At the r²SCAN level, Bi2Pd2Te5 [P-3m1] shows a net magnetic moment μ of 0.00 μB per atom.